{"compound": "Ag1 Ba4 Ge1", "space_group": "C2/c", "system": "(001) slab, film thickness 12.3 Å", "method": "HSE06", "work function φ [eV]": 2.2}
{"compound": "C4 Nb1 Ta4", "space_group": "I4/m", "system": "S-for-C substitution, 1 in every 16 substituted", "method": "SOGGA", "remark": "doubtful: it includes the strain energy of another functional's geometry", "ΔE_sub [eV]": 1.4}